Calculated properties

According to B3LYP-D4/C-PCM with 12 explicit outer waters, C$_4$H$_5$O$_5$⁻(aq) (singlet, protonated at alcohol O and carboxyl O; ligand, in any protonation state: L-malate) has a mean number of H-bonds donated by the solute to the outer waters of 1.3 and an average number of H-bonds accepted from outer-shell waters of 6.7.